First-principles data

[GGA-PBEsol] K2NiF4-type K2MnF4: V/N = 16.4 Å3/atom